According to ωB97X-D3(BJ), gaseous AsPhCl2⁺ (doublet, cation of: dichloro(phenyl)arsine) has a zero-point energy EZP of 2.574 eV.
According to rev-vdW-DF2, an ordered monolayer of the alcohol C12H26O (R-OH → RO* + H*, R = dodecyl, H* on a surface anion) on clean (1̄11) surface of monoclinic ZrO₂ (2.25 molecules/nm², 1 per cell) (remark: this kind of calculation missed its lab check) has a monolayer height, measured from the uncoated surface's highest atom to the molecules' highest atom with H omitted of 7.2 Å.
At the HSE06 on r2SCAN+rVV10 geometries level, wurtzite GaN with Mg on 8.33% of the cation sites and O on 8.33% of the anion sites (zero external stress, single Ga₄₄Mg₄N₄₄O₄ SQS cell, concerted ferroelectric switching via layered hexagonal geometry) shows a calculated bandgap energy (at the transition state) of 2.8 eV.
According to r2SCAN+rVV10, atomic O adsorbed on α-cristobalite SiO2(101) with 4.9 OCH3 per nm² (coverage 0.61 per nm², reacted: OH (with H from the surface, on C)) has an adsorption energy contribution from nonlocal vdW correlation of -0.06 eV.
At the HSE06 hybrid DFT level, a single-atom Cl adsorbate on free-standing penta-PdS₂ monolayer (remark: a hybrid suits the metal reservoir poorly; not checked against measurements) shows a formation energy of the neutral defect relative to gas-phase Cl₂ of 0.37 eV.
According to r2SCAN meta-GGA, Hf₀.₅Zr₀.₅O₂ in the polar orthorhombic Pca2_1 structure with La replacing 6.25% and Sc replacing 6.25% of the cations, charge-balanced by vacancies on 3.12% of the O sites (σ = 0, Hf₁₄Zr₁₄La₂Sc₂O₆₂ SQS (one configuration), monodomain, direction 1 = longest axis, direction 3 = +P defined from the fluorite structure) (remark: not checked against measurements; the polar phase is strongly distorted) has a 33 component of the piezoelectric strain tensor d of -0.8 pm/V, a 31 component of the piezoelectric strain tensor d of 1.3 pm/V, a 32 component of the piezoelectric strain tensor d of -2.6 pm/V, a 15 component of the piezoelectric strain tensor d of 3.0 pm/V, a 24 component of the piezoelectric strain tensor d of 11.3 pm/V and a substrate-clamped piezoelectric response d33,f along c of -1.38 pm/V.
According to r2SCAN+rVV10, SiHMe3 adsorbed on Si(111), with one H on each top Si atom (molecularly adsorbed at 0.87 per nm²) has a surface distortion energy of 0.00 eV, an adsorbate distortion energy of 0.00 eV, a ΔE_int of the deformed adsorbate and slab of -0.25 eV and an adsorption energy contribution from nonlocal vdW correlation of -0.22 eV.
According to HSE06 (relaxed in HSE06), interstitial hydrogen in amorphous indium gallium zinc oxide (In:Ga:Zn = 4:2:3) (sample #6, 168 atoms) (remark: a learned potential made the glass; not checked against measurements; the RPA puts such levels lower in energy) has an energy below the CB edge at which the formation energies of the most stable +1 site and the most stable -1 site cross (hydride only for charge -1) of -0.86 eV and an EC − ε(+1/-1) with each charge state at its lowest-energy site of -0.64 eV.
According to r2SCAN+rVV10//rev-vdW-DF2, the reaction Mo((CH3)3CN)(N(CH3)2)* → Mo((CH3)3CN)* + N(CH3)2* on Si-terminated Mo5Si3(110) (remark: the same calculation in rev-vdW-DF2 missed its lab check; a ligand is bound by another atom than usual; the barrier may be too low, as DFT didn't follow the whole path) has an intrinsic activation energy of the surface step, from the adsorbed reactant of 0.96 eV.
According to RPBE, N at the (10-12)[1-210] symmetric tilt grain boundary in hcp Ru (one solute atom per 0.69 nm²) (remark: only its sign in r2SCAN was checked against measurements) has a free-surface minus interface segregation energy per solute atom (Rice-Wang, negative = embrittling), with the solute at its as-cleaved surface site of -1.37 eV.
According to rev-vdW-DF2, CH3CH2O adsorbed on Rh(111) has a shortest O–Rh bond length between adsorbate and surface of 2.13 Å, a C–H bond length in the adsorbate of 1.10 Å, a C–C bond distance in the adsorbate of 1.51 Å and a C–O bond length in the adsorbate of 1.45 Å.
According to ωB97X-D3(BJ), gaseous SeF3 (name: selenium trifluoride) has a harmonic wave number ν̃ of vibration 1 of 6 in order of increasing energy of 88 cm-1, a harmonic wave number ν̃ of vibration 2 of 6 in order of increasing energy of 262 cm-1, a harmonic wave number ν̃ of vibration 3 of 6 in order of increasing energy of 380 cm-1, a harmonic wave number ν̃ of vibration 4 of 6 in order of increasing energy of 584 cm-1, a harmonic wave number ν̃ of vibration 5 of 6 in order of increasing energy of 612 cm-1 and a harmonic wave number ν̃ of vibration 6 of 6 in order of increasing energy of 746 cm-1.
At the RPBE at r2SCAN's lattice level, a boron substitutional on silicon paired with a chlorine substitutional on carbon (B(Si)–Cl(C)) in 4H-SiC in P6₃mc (4H polytype, charge state +2, point group Cs) shows a ⟨d(B–C)⟩ over 3 C neighbors of the defect B of 1.641 Å.
At the harmonic transition-state theory on optB88-vdW//rev-vdW-DF2 level, the reaction Mo(CH2CHCH2)(CH2CHCH)* → Mo(CH2CHCH2)* + CH2CHCH* on Mo(110) (remark: the same calculation in rev-vdW-DF2 missed its lab check on barriers; the barrier may be too low, as DFT didn't follow the whole path) shows a log10 of the forward rate constant in s⁻¹ at 200 °C of 3.7, a log10 of the forward rate constant in s⁻¹ at 300 °C of 5.3, a log10 of the forward rate constant in s⁻¹ at 400 °C of 6.4 and a log10 of the reverse rate constant in s⁻¹ at 300 °C, per site at unit coverages of 5.3.
At the r2SCAN with half a core hole level, the mean spectrum of 8 random O atoms in amorphous In-Ga-Zn oxide (In:Ga:Zn = 2:1:1) (defect-free, quenched sample 3, 1 eV broadening, energy scale calibrated to ZnO's measured peak) (remark: such values missed their lab check; a learned potential made the glass) shows an O K-edge absorption threshold (taken at a cross-section of 0.25 Mb) of 531.46 eV, a centroid energy of the O K-edge absorption spectrum between 528 and 548 eV of 538.51 eV, a position of the 1st of 2 absorption peaks at the O K edge of 533.4 eV and an energy of the 2nd of 2 maxima in the oxygen K-edge X-ray absorption spectrum of 539.1 eV.
According to LAK, L12 NbZn₃ in Pm3̄m (r²SCAN geometry) has a Sharvin conductance per unit area through the (001) plane of 0.488 ×10¹⁵ S/m², a Sharvin conductance per unit area through the (110) plane of 0.501 ×10¹⁵ S/m² and a Sharvin conductance per unit area through the (111) plane of 0.473 ×10¹⁵ S/m².
At the ωB97M-V//ωB97X-D3(BJ) level, the gas-phase ion-pair formation e⁻ + InH2(NHMe) → InH2⁻ + NHMe⁺ (rearranged) + e⁻ (remark: not checked against measurements) shows a thermochemical threshold Eth(0 K) of 7.54 eV.
At the rev-vdW-DF2 on r2SCAN+rVV10 geometries level, one HF molecule on free-standing monolayer h-BN with a triangular nine-atom hole (six B and three N) whose 9 rim atoms each carry one H (remark: r2SCAN+rVV10 missed its lab check on the few such cases measured; a lower path may be missing; partly strain, at r2SCAN+rVV10's lattice constant) shows a barrier to pass through the sheet from its deepest physisorption well of 0.38 eV and a barrier Eb from the well in the pore to the highest-energy point of the transit of 0.38 eV.
At the PBE0-D3(BJ)//ωB97X-D3(BJ) level, the gas-phase dissociative ionization e⁻ + SnMe(OH) → SnMe⁺ + OH + 2 e⁻ (remark: not checked against measurements) shows a thermochemical threshold Eth(0 K) of 10.59 eV.
At the LAK on r2SCAN geometries level, an H atom (of a hydroxyl; nearest O at 0.978 and 1.81 Å; its O has In at 2.12 Å (which has 5 O), In at 2.18 Å (5 O)) at an O vacancy holding two H (charge +2; as one H on metal and a hydroxyl; the missing O was bonded to 3 In and 1 Zn; nearest metals Zn at 1.9 Å, In at 2.2 Å, In at 2.2 Å, In at 2.7 Å and Zn at 3.3 Å) in amorphous indium-zinc oxide (1:1 In:Zn) (remark: such values missed their lab check, which had only other elements; a learned potential made the glass; the structure isn't a minimum in HSE06) shows a quadrupolar coupling C_Q(²H) of 0.248 MHz and an asymmetry parameter of the nuclear quadrupole interaction of 0.08.
At the RPBE-D3//r2SCAN+rVV10 level, GaMe3 adsorbed on bare bixbyite In2O3(111) (coverage 0.56 per nm², reacted: split into GaC2H6 (on O) and CH3 (on O), 1 Ga-C bond opened) (remark: not checked against measurements; electrons probably enter the slab's conduction band, so it's sensitive to the cell and method; other products may be lower) shows an energy of reactive adsorption from the gas phase, negative for exothermic adsorption of -2.02 eV.
According to r2SCAN meta-GGA, diffusion of interstitial hydrogen in Ti₂N in P4₂/mnm (at the top of the highest barrier on the 3D diffusion pathway, 4 Ti and 2 N neighboring H) has a d_min(H-Ti) of 1.73 Å, a d_min(H-N) of 2.08 Å, a H offset from the nearest ideal Ti position of 1.71 Å and a H hop length of 1.95 Å.
At the r2SCAN+rVV10 level, HCl adsorbed on the clean Co(0001) surface (molecularly adsorbed at 1.19 per nm²) (remark: at best metastable, as a reacted form is lower in r2SCAN+rVV10) shows a surface distortion energy of 0.04 eV, an adsorbate distortion energy of 0.00 eV, a ΔE_int of the deformed adsorbate and slab of -0.33 eV, an adsorption energy contribution from nonlocal vdW correlation of -0.16 eV, a change in zero-point vibrational energy on adsorption of 0.02 eV and a highest normal-mode wavenumber of the adsorbate in the harmonic approximation of 2821 cm-1.
According to LAK on r2SCAN geometries, an O atom (bonded to 3 In and 1 Zn; 3.42 Å from the defect) at an O vacancy (charge 0; the missing O was bonded to 3 In; nearest metals In at 1.5 Å, In at 1.9 Å, In at 2.6 Å, In at 3.0 Å and In at 3.5 Å) in In-Ga-Zn oxide (amorphous, 10:1:1 metal atomic ratio) (remark: such values missed their lab check; a learned potential made the glass) has a nuclear quadrupole coupling constant C_Q of ¹⁷O of 2.20 MHz.